Formula; Symmetry; Case; Method; Remark; Result; measured
SnBr3; R-3, no. 148; -; HSE06+D3; -; "density 3.420 g cm⁻³; average nearest-neighbour interatomic distance 2.460 Å; a 7.082 Å; c-axis lattice parameter 24.04 Å; avg. NN distance at the Sn site (4 neighbors) 2.549 Å"; -
ScHfNO2; I2_12_12_1, no. 24; +2% biaxial strain in the (001) plane, other dimensions held; LDA; -; mh* (harmonic average over directions) 0.958 m₀; -
C4Se6; P2_1/c, no. 14; -; rVV10; -; bulk elastic modulus 16 GPa; -
MoPt2Se5Te; Cm, no. 8; -; rev-vdW-DF2; -; ΔEf -0.3 eV per atom; -
Cs2MnF2Cl4; I4/mmm, no. 139; -; WC; -; ΔEf -1.9 eV per atom; -
CdSiCl6; R-3, no. 148; -; HSE; -; "density 3.235 g cm⁻³; average nearest-neighbour interatomic distance 2.272 Å; a 6.148 Å; c-axis lattice parameter 16.61 Å; avg. NN distance at the Si site (6 neighbors) 2.214 Å"; -
Ga2Si2O7; C2/m, no. 12; -; GW (G0W0 from PBEsol); -; computed Eg 6.0 eV; -
Ti6Ga2N; Fm-3m, no. 225; -; r²SCAN; -; ΔEf -0.8 eV per atom; -
Ag2ZnSiO4; Pc; +1.6% biaxial strain in the (001) plane; r²SCAN; -; "elastic strain energy 2.102 meV/atom; average of the two in-plane principal stresses (tension taken as positive) 1.782 GPa"; -
SrScNi2Ga2; P-3m1, no. 164; -; PBEsol+DMFT; -; "maximum long-time d-shell magnetic moment in the paramagnetic phase 0.077 Bohr magnetons; largest instantaneous d-shell moment m_inst 1.003 Bohr magnetons; quasiparticle mass renormalization 1.138"; -
CdSn4Se5; I4/mmm, no. 139; -; HSE; -; average volume per atom 27 A^3/atom; -
tetramanganese nitride; Pm-3m, no. 221; +3% biaxial strain in the (110) plane, other dimensions held; r²SCAN; -; "density of states within about 0.2 eV of the Fermi energy 0.861 states/eV per atom; spin polarization near the Fermi level -66.92 %; maximum site-projected spin moment 4.025 Bohr magnetons"; unstrained Mn4N (Pm-3m): ordered moment = 3.7 μB (for Mn, 300 K, corner Mn site, neutron diffraction)
tetrabromosilane; I-43m, no. 217; -; M06-2X; -; "computed smallest direct gap 8.146 eV; median optical excitation energy 13.20 eV"; -
Li2Ga2SiS6; Cc, no. 9; -; LDA; doubtful: it includes the strain energy of another functional's geometry; ΔEf -1.0 eV per atom; -
iodine(III) chloride; P-1, no. 2; -; HSE06+D3; -; maximum first-shell bond length around iodine 2.355 Å; -
Hf4ZrTi3O4; Cm, no. 8; -0.8% biaxial strain in the (010) plane; TM; -; computed Eg 0.0 eV; -